Computed values

According to DFT-r2SCAN, apatite-type Ba<sub>5</sub>(PO<sub>4</sub>)<sub>3</sub>Cl has an electron polaron mass of 1.8 m_e.